Simulation summary

Task: estimate the DFT (LDA) result for a neutral tellurium-on-selenium antisite (next to 6 Sb) in monoclinic ScSbSeTe2 in #12 (supercell size: 30 atoms, reference: pure elements) (remark: doubtful: it includes the strain energy of another functional's geometry).
Answer: formation energy E_f 0.44 eV

Q: What does DFT-PBEsol give for a neutral aluminum vacancy in orthorhombic AlInPAs in #24 (supercell size: 32 atoms, reference: pure elements)?
A: The formation energy E_f is 4.25 eV.

Task: estimate the DFT-r2SCAN result for a neutral Ge vacancy (site 5 of 9) in SnGe9Si6 in R3m (48-atom cell, from the pure elements) (remark: doubtful).
Answer: formation energy E_f 2.93 eV

Q: What does DFT-PBEsol give for a neutral copper vacancy in orthorhombic Cu2ScSi in #63 (supercell size: 32 atoms, reference: pure elements)?
A: The formation energy E_f is 1.38 eV.

Task: estimate the DFT-r2SCAN result for a neutral Zr vacancy in Zr2MoSi2 in P4/mbm (30-atom cell, from the pure elements).
Answer: formation energy E_f 4.69 eV

Q: What does MACE-MPA-0 (machine-learned potential) give for a neutral cobalt vacancy in monoclinic Pt2CoFe in #8 (supercell size: 36 atoms, reference: pure elements)?
A: The formation energy E_f is 1.26 eV.

Q: What does DFT-PBEsol give for neutral oxygen in an interstitial position in cubic SrBa4B3N6 in #229 (supercell size: 28 atoms, reference: pure elements)?
A: The formation energy E_f is -5.64 eV.

Task: estimate the rMS-RPBEl result for a neutral molybdenum-on-tantalum antisite (site 3 of 3) in tetragonal Mo3Ta5 in #123 (Mo-rich environment, 32 atoms per supercell) (remark: doubtful: it includes the strain energy of another functional's geometry).
Answer: formation energy E_f -0.30 eV

Task: estimate the DFT-r2SCAN result for a neutral nickel vacancy in tetragonal NiCo5Mn4 in #123 (supercell size: 40 atoms, reference: pure elements).
Answer: formation energy E_f 2.06 eV

Q: What does SevenNet-0 (machine-learned potential) give for a neutral molybdenum-on-silicon antisite in orthorhombic MoTiSi in #62 (supercell size: 24 atoms, reference: pure elements)?
A: The formation energy E_f is 2.72 eV.

Q: What does DFT-HSE06 give for a neutral Pd vacancy in pyrite-type PdN2 in Pa-3 (48-atom cell, Pd-rich) (remark: doubtful: it includes the strain energy of another functional's geometry)?
A: The formation energy E_f is -0.97 eV.

Q: What does DFT-HSE06 give for a neutral S vacancy (next to 3 Li, 2 Mn and 1 Sc) in Li2ScMnS4 in P2/m (32-atom cell, from the pure elements) (remark: doubtful: it includes the strain energy of another functional's geometry)?
A: The formation energy E_f is -0.02 eV.

Task: estimate the DFT-r2SCAN result for a neutral cobalt interstitial in monoclinic CoTeBr in #12 (supercell size: 36 atoms, reference: pure elements) (remark: doubtful: it includes the strain energy of another functional's geometry).
Answer: formation energy E_f 1.52 eV

Task: estimate the PET-OMAD-S (machine-learned potential) result for neutral carbon in an interstitial position in tetragonal Pd12Sc3Sb in #123 (supercell size: 32 atoms, reference: pure elements).
Answer: formation energy E_f 1.78 eV

Task: estimate the DFT-PBEsol result for a neutral phosphorus vacancy (next to 1 Au, 1 P and 2 Pd) in rhombohedral AuPd3P8 in #148 (supercell size: 24 atoms, reference: pure elements).
Answer: formation energy E_f 1.69 eV

Task: estimate the MACE-MPA-0 (machine-learned potential) result for a neutral titanium vacancy (13-fold site) in tetragonal AgCoTi4 in #123 (supercell size: 24 atoms, reference: pure elements).
Answer: formation energy E_f 2.88 eV